DFT results

Compound & Space group & System & Functional & Remark & Result \\
\hline
clean (0001)-oriented α-Al$_2$O$_3$ surface & - & Si atom (bonded to H and 3 Cl, and to O of the surface) of intact adsorbed SiHCl3, adsorbate coverage of 0.73 per nm² & r2SCAN+rVV10 & at best metastable, as a reacted form is lower; a bond of the surface opens & silicon–hydrogen bond length 1.66 Å; smallest bonded Si–Cl distance 2.05 Å; longest Si–Cl bond 2.36 Å; r(Si_ads–O_surf) 1.67 Å; vertical position with respect to the top non-H surface atom prior to adsorption 2.1 Å \\
(101) face of alpha-cristobalite SiO$_2$ carrying 4.9 hydroxyls per square nanometre as single silanols & - & Si atom (in C2H8NSi; bonded to 2 H and N, and to O of the surface) of the adsorbed product of the step O-SiH(NMe2)2* → O-SiH2(NMe2)* + MeN=CH2 (earlier: SiH(NMe2)3 binds at O-H and loses NMe2 as HNMe2), adsorbate coverage of 0.61 per nm² & r2SCAN+rVV10 & the product may have lower forms & silicon–hydrogen bond length 1.48 Å; silicon–nitrogen bond length 1.74 Å; r(Si_ads–O_surf) 1.63 Å; vertical position with respect to the top non-H surface atom prior to adsorption 1.6 Å \\
Si(100)-(2×1) with every dimer capped by one OH and one H, the OH groups aligned on one side of the row & - & surface Si atom (bonded to H and 2 Si, and to C of the adsorbate; 1.4 Å below the adsorbate-free surface's top heavy atom) beside reacted MeCHO (inserted into a surface Si-Si bond), adsorbate coverage of 0.85 per nm² & r2SCAN+rVV10 & other products may be lower & silicon–hydrogen bond length 1.50 Å; smallest bond length d(Si–Si) 2.34 Å; largest bonded Si–Si distance 2.36 Å; d(Si–C_ads) 1.93 Å \\
Si0.5Ge0.5(100)-(2×1), with one H on each dimer atom & - & surface Si atom (bonded to H, 2 Si and Ge; 0.1 Å below the surface's top heavy atom) & r2SCAN+rVV10 & one random arrangement of the alloy & silicon–hydrogen bond length 1.49 Å; smallest bond length d(Si–Si) 2.35 Å; largest bonded Si–Si distance 2.36 Å; silicon–germanium bond length 2.46 Å \\
bare CoSi2(111), ending in a Si-Co-Si trilayer & - & surface Si atom (bonded to H, 3 Co and 3 Si; level with the adsorbate-free surface's top heavy atom) beside reacted SiH3(NMe2) (split into C2H8NSi (on Co and Si) and H (on Co and Si)), coverage 0.91 per nm² & r2SCAN+rVV10 & other products may be lower & silicon–hydrogen bond length 1.71 Å; smallest bonded Si–Co distance 2.20 Å; longest Si–Co bond 2.24 Å; smallest bond length d(Si–Si) 2.59 Å; largest bonded Si–Si distance 2.61 Å \\
bare amorphous InGaZnO4 & - & Si atom (bonded to 3 H and N; Si-N 1.78 Å) of intact adsorbed trisilylamine, coverage 0.86 per nm² & r2SCAN+rVV10 & one small patch, and a learned potential made the glass; at best metastable, as a reacted form is lower & silicon–hydrogen bond length 1.48 Å; vertical position with respect to the top non-H surface atom prior to adsorption 1.1 Å \\
Ru(0001), with a quarter layer of O in hcp hollows (2×2) & - & Si atom (bonded to H and 3 N) of intact adsorbed SiH(NMe2)3, coverage 0.99 per nm² & r2SCAN+rVV10 & at best metastable, as a reacted form is lower & silicon–hydrogen bond length 1.68 Å; silicon–nitrogen bond length 1.70 Å; vertical position with respect to the top non-H surface atom prior to adsorption 1.9 Å \\
polar orthorhombic hafnia & Pca2$_1$ & Si–H defect pair (Si$_\text{Hf}$–H$_\text{i}$), C1-symmetric defect with net charge -1 & RPBE at r2SCAN's lattice & - & length of the defect's Si-H bond 1.403 Å \\
clean RuAl(110) & - & Si atom (in H4NSi3; bonded to H and N, and to 2 Ru and Al of the surface) of reacted trisilylamine (split into H4NSi3 (on Al and Ru) and 5 × H (on Ru)), adsorbate coverage of 1.00 per nm² & r2SCAN+rVV10 & other products may be lower & silicon–hydrogen bond length 1.49 Å; silicon–nitrogen bond length 1.77 Å; shortest adsorbate–surface Si–Ru distance 2.35 Å; max. Si-Ru bond length (adsorbate-substrate) 2.43 Å; r(Si_ads–Al_surf) 2.68 Å; vertical position with respect to the top non-H surface atom prior to adsorption 1.9 Å \\